Computed values

* Hf3NbN4 (space group C2/m), (100) surface, 10.4 Å film: GGA-PBE work function Φ 4.11 eV
* Zr3WTiC5 (space group R3m), Hf atom occupying a Zr lattice site (site 3 of 3), 16.7% Hf: r2SCAN+SOC N(E) within ~0.4 eV of E_F 0.220 states/eV per atom